{"compound": "gaseous Al(NMe2)", "method": "PBE0-D3(BJ)", "R(Al-N), central atom-ligand [angstrom]": 1.804, "IAO atomic charge at the Al centre [e]": 0.40, "Bader charge of the central Al atom [e]": 0.82}
{"compound": "the product complex of the gas-phase ligand exchange Ti(N(CH3)2)4 + AlH3 → TiH(N(CH3)2)3 + AlH2(N(CH3)2)", "system": "singlet", "method": "ωB97X-D3(BJ)", "separation of the aluminum and nitrogen atoms between which the reaction forms a bond [angstrom]": 1.91, "Mayer bond order for the aluminum–nitrogen bond established in the course of the reaction": 0.69}
{"compound": "reactant complex of the gas-phase ligand exchange Nb(N(CH3)2)5 + AlH3 → NbH(N(CH3)2)4 + AlH2(N(CH3)2)", "system": "spin multiplicity 1", "method": "ωB97X-D3(BJ)", "separation of the aluminum and nitrogen atoms between which the reaction forms a bond [angstrom]": 1.98, "Mayer bond order for the aluminum–nitrogen bond established in the course of the reaction": 0.58}
{"compound": "the reactant complex of the gas-phase ligand exchange SiH3N(CH3)2 + AlH3 → SiH4 + AlH2(N(CH3)2)", "system": "singlet", "method": "ωB97X-D3(BJ)", "separation of the aluminum and nitrogen atoms between which the reaction forms a bond [angstrom]": 2.04, "Mayer bond order for the aluminum–nitrogen bond established in the course of the reaction": 0.49}
{"compound": "reactant complex of the gas-phase ligand exchange SiH(N(CH3)2)3 + AlH3 → SiH2(N(CH3)2)2 + AlH2(N(CH3)2)", "system": "spin multiplicity 1", "method": "ωB97X-D3(BJ)", "separation of the aluminum and nitrogen atoms between which the reaction forms a bond [angstrom]": 2.03, "Mayer bond order for the aluminum–nitrogen bond established in the course of the reaction": 0.52}
{"compound": "homogeneous gas-phase reaction of the Al(N(CH3)2)3 precursor with SiH4 (silylated product Al(N(CH3)2)2(SiH3), byproduct HN(CH3)2)", "method": "ωB97X-D3(BJ)", "r(Al–N) of the reacting bond in the first reactant [angstrom]": 1.78, "Mayer bond index for the Al-N bond that reacts in the first reactant": 1.11, "atomic charge of Al in the first reactant from Hirshfeld population analysis [e]": 0.58, "d(H–Si) of the reacting bond in the second reactant [angstrom]": 1.48, "Mayer bond order of the reacting H-Si bond in the second reactant": 0.96}
{"compound": "gaseous Al(dmap)Cl2", "system": "dmap: 1-dimethylamino-2-propoxide", "method": "PBE0-D3(BJ)", "r(Al–N) between the central atom and the ligand [angstrom]": 2.014, "r(Al–O) between the central atom and the ligand [angstrom]": 1.725, "r(Al–Cl) between the central atom and the ligand [angstrom]": 2.121, "IAO atomic charge at the Al centre [e]": 1.10, "Bader charge on the central Al [e]": 2.47}
{"compound": "reactant complex of the gas-phase ligand exchange Cu(iPr-amd) + AlH(CH3)2 → CuH + Al(iPr-amd)(CH3)2", "system": "singlet; iPr-amd: N,N'-diisopropylacetamidinate", "method": "ωB97X-D3(BJ)", "separation of the aluminum and nitrogen atoms between which the reaction forms a bond [angstrom]": 1.96, "Mayer bond order for the aluminum–nitrogen bond established in the course of the reaction": 0.65}
{"compound": "the gas-phase protolysis Al(CH3)3 + HN(CH3)2 → Al(N(CH3)2)(CH3)2 + CH4", "method": "ωB97X-D3(BJ)", "Al-N distance (new bond, first product) [angstrom]": 1.78, "Mayer bond order of the new Al-N bond in the first product": 1.14, "charge on Al in the first product from Hirshfeld population analysis [e]": 0.57, "r_H–C (new bond in product 2) [angstrom]": 1.10, "second-product Mayer bond order for the newly created H–C bond": 1.00}
{"compound": "gaseous Al(NMe3)", "system": "name: (trimethylamine)aluminium", "method": "ωB97X-D3(BJ)", "Al–N separation [angstrom]": 2.230}
{"compound": "reactant complex of the gas-phase ligand exchange Ti(N(CH3)2)4 + AlCl3 → Ti(N(CH3)2)3Cl + Al(N(CH3)2)Cl2", "system": "spin multiplicity 1", "method": "ωB97X-D3(BJ)", "separation of the aluminum and nitrogen atoms between which the reaction forms a bond [angstrom]": 1.92, "Mayer bond order for the aluminum–nitrogen bond established in the course of the reaction": 0.65}
{"compound": "the intermediate in the aqueous cleavage of the Al-N bond of Al(OH)2(H2O)-NHAl(OH)2(H2O) (a cluster model of AlN) by HF", "system": "3 further explicit waters, etchant at 1 mol/L, a path on which the metal first binds the new group; at this point: with the bond whole and a new group other than water on the metal", "method": "B3LYP-D4/C-PCM", "Al(central)–N(leaving) bond length [angstrom]": 1.914, "d(Al–F) of the new bond [angstrom]": 1.715, "bond angle between the newly attached and departing groups [degrees]": 106}